Q: What does PET-OMat-S (machine-learned potential) give for ErNbSi (space group P4/nmm) (remark: without LO-TO splitting)?
A: The maximum zone-center phonon frequency (no LO-TO splitting) is 301 1/cm.